Calculated properties

At the r²SCAN level, Cr1 Fe6 V1 in Pm-3 shows a mean Bader charge (V) of 0.77 e, a mean Bader charge (Cr) of 0.42 e and a mean Bader charge (Fe) of -0.20 e.
According to r2SCAN+rVV10, Y2SbAs in P63/mmc (remark: metallic, and in good metals electrons carry most of the heat) has a bulk over shear modulus of 1.54, a longitudinal sound speed of 4.92 km/s, a transverse sound speed of 2.90 km/s, a mean sound speed of 3.21 km/s, a Debye temperature of 318 K and a minimum lattice thermal conductivity of 0.66 W/(m K).
At the r2SCAN+U+rVV10 level, Br9 Ca1 Cr2 Rb3 in P-3m1 shows a net moment of 0.53 μB/atom.
At the r²SCAN level, Ba8 O24 Sb4 Zr3 in I4/mmm shows an elastic constant (C11) of 260 GPa, an elastic constant (C12) of 78.4 GPa, an elastic constant (C13) of 79.1 GPa, an elastic constant (C33) of 251 GPa, an elastic constant (C44) of 83.5 GPa and an elastic constant (C66) of 84.8 GPa.
At the r2SCAN+U shifted to the HSE06 gap level, Nb1 O6 Pb1 U1 in P-31c shows a refractive index at 589 nm (across c) of 2.29 and a refractive index at 589 nm (along c) of 2.13.
According to HSE06, SrCa2(TeO3)3 in P21 has a calculated band gap of 4.61 eV.
According to r²SCAN, La2 O11 Te4 in C2/c has a mean electron mass of 2.30 m_e.
At the r²SCAN level, Ru4 Sc5 Zr1 in P4/mmm shows an interband ε2 (0.5 eV) of 72, an interband ε2 (0.75 eV) of 46, an interband ε2 (1 eV) of 27, an interband ε2 (1.25 eV) of 14, an interband ε2 (1.5 eV) of 12 and an interband ε2 (2 eV) of 13.